Calculated properties

| Compound | System | Functional | Remark | Result |
|---|---|---|---|---|
| SiO2(101) (α-cristobalite, 4.9 single silanols/nm²) | band of the Si-O stretch of OH bonded to Si (mixed with the motion of the slab's own bonds; bend of OH bonded to Si; the higher in wavenumber of 2 such; 2 modes per cell) at the reacting site after the step O-H* + SiMe3(OEt) → O-SiMe2(OEt)* + CH4, cell area 1.6 nm² | r²SCAN+rVV10 | not checked against measurements; the product may have lower forms | IR intensity per cell with the field normal to the surface 21 km/mol |
| clean a-InGaZnO4 | band of the Al-O stretch of O bonded to Al, Ga and Zn (mixed with the Ga-O stretch of O bonded to Al, Ga and Zn; skeletal bend at Zn bonded to five O; one mode per cell) at the reacting site before the step AlMe2* → AlMe* + Me* (earlier: AlMe3 monomer dissociates at its bond to Me), cell area 1.2 nm² | GGA-PBEsol | not checked against measurements; one small patch, and a learned potential made the glass; rough, from few k-points | IR intensity per cell summed over both in-plane directions 410 km/mol |
| β-Si3N4(10-10) with 4.5 NH2 and 4.5 NH per nm² | band of the Hf-Cl stretch of Cl bonded to Hf (the lower in wavenumber of 2 such; one mode per cell) at the reacting site after the step N-H* + HfCl4 → N-HfCl3* + HCl, 1.3 nm² cell | GGA-PBEsol | not checked against measurements; the product may have lower forms; less sure, as it couples to atoms that were held; rough, from few k-points | IR intensity per cell summed over both in-plane directions 50 km/mol |
| otherwise H-covered Si(110) | band of the bend of SiH bonded to three Si (4 modes per cell) beside the reacting site before the step SiH2Cl2(g) → SiHCl2* + H* (at two bonded surface atoms (bare Si and bare Si)), 1.3 nm² cell | r²SCAN+rVV10 | not checked against measurements | IR intensity per cell with the field normal to the surface 2.5 km/mol |
| a-HfO2 surface at a coverage of 6.7 OH/nm² | band of the antisymmetric Hf-O stretch of O bonded to two Hf (one mode per cell) at the reacting site after the step O-HfCl3* + H2O → O-HfCl2(OH)* + HCl (earlier: HfCl4 binds at O-H and loses Cl as HCl), cell area 1.2 nm² | r²SCAN+rVV10 | not checked against measurements; one small patch, and a learned potential made the glass; the product may have lower forms | IR intensity per cell with the field normal to the surface 97 km/mol |
| hydroxyl-covered monoclinic ZrO2(001) with 7.5 bridged OH groups per nm² | band of the bend of OH bonded to two Zr (the 3rd highest in wavenumber of 3 such; 3 modes per cell) at the reacting site before the step O-H* + MoO2Cl2 → O-MoO2Cl* + HCl, cell area 1.1 nm² | rev-vdW-DF2 | not checked against measurements; less sure, as it couples to atoms that were held | IR intensity per cell with the field normal to the surface 70 km/mol |
| Ru(0001) (clean) | band of the skeletal bend at CH bonded to two C and Ru (mixed with the antisymmetric Ru-C stretch of CH bonded to two C and Ru; the 3rd highest in wavenumber of 4 such; 2 modes per cell) at the reacting site after the step RuCp2 → C10H9Ru* + H* (RuCp2 dissociates at a C-H bond of a ring), cell area 1.0 nm² | GGA-PBEsol | not checked against measurements; the product may have lower forms | IR intensity per cell with the field normal to the surface 0.0 km/mol |
| Mo(110), with half a layer of O in threefold hollows (2×1) | band of the antisymmetric Mo-N stretch of NH bonded to two Mo and N (mixed with the skeletal bend at NH bonded to two Mo and N; one mode per cell) at the reacting site after the step N2H4 → NHNH2* + H* (N2H4 dissociates at a bond to H), 1.1 nm² cell | rev-vdW-DF2 | not checked against measurements; the product may have lower forms | IR intensity per cell with the field normal to the surface 0.0 km/mol |
| NH-terminated TiN(111), with NH occupying all the next-layer N sites | band of the bend of NH bonded to three Ti (9 modes per cell) at the reacting site after the step N-H* + MoO2Cl2 → N-MoO2Cl* + HCl, cell area 0.9 nm² | r²SCAN+rVV10 | not checked against measurements; an idealized termination; the product may have lower forms | IR intensity per cell with the field normal to the surface 14 km/mol |